Computed values

* wurtzite SiGe(11-20) slab in P6₃mc, no. 186, slab thickness 5.9 Å, H-passivated: DFT (r2SCAN) ionisation energy 5.27 eV
* zincblende cadmium telluride(110) slab in F-43m, no. 216, film 9.4 angstroms in thickness: DFT (LDA) ionisation energy 5.39 eV [experiment: ionisation energy = 5.78 eV ((110) face, photothreshold)]
* GeSb₂Se₄ in R3m, no. 160, free-standing 2D crystal, 1L nanosheet: DFT (LDA) (remark: doubtful) ionisation energy 4.98 eV
* rock-salt NaBr in Fm-3m, (110) surface, 16.7 Å film: DFT-PBEsol ionisation energy 5.96 eV
* InGaS₂ in P-3m1, no. 164, free-standing 2D crystal, 3L: r²SCAN+D4 (remark: doubtful) ionisation energy 6.37 eV
* SnGeO₄(010) slab in Cmmm, no. 65, film 16.4 angstroms in thickness: DFT (LDA) ionisation energy 7.62 eV
* Y₂Si₃N₄O₃ melilite(100) slab, film 3.8 angstroms in thickness: WC ionisation energy 4.94 eV
* WMoS₂Se₂ in Pm, no. 6, free-standing 2D crystal, 2L: PBE+rVV10L ionisation energy 5.22 eV
* zircon-type hafnium silicate(110) slab, film 4.6 angstroms in thickness: DFT (LDA) ionisation energy 8.12 eV
* δ-gallium selenide in P6₃mc, no. 186, free-standing 2D crystal, 3L: DFT (LDA) ionisation energy 5.39 eV [experiment: GaSe (phase not stated): ionisation energy = 5.4 eV]
* NaTaO₃ (sodium tantalate) in Cmcm, no. 63, (100) slab, film 10.8 angstroms in thickness: DFT-PBE ionisation energy 7.02 eV
* HfSSe in P3m1, no. 156, free-standing 2D crystal, 5L: HSE06@PBE (remark: doubtful: the k-mesh, or the interpolation on it, may be too coarse) ionisation energy 6.16 eV